AsAuTl (space group Cmce) was studied in r2SCAN+rVV10, where its total magnetic moment per atom equals 0.0 Bohr magnetons per atom. NaSe (space group P-6m2) was studied in DFT-r2SCAN, where its total magnetic moment per atom equals 0.0 Bohr magnetons per atom. IIrTe (space group P63mc) was studied in r2SCAN+rVV10, where its total magnetic moment per atom equals 0.0 Bohr magnetons per atom. Within DFT-r2SCAN, GeHfTi3 (space group I4/mmm) is found to have a total magnetic moment per atom of 0.2 Bohr magnetons per atom.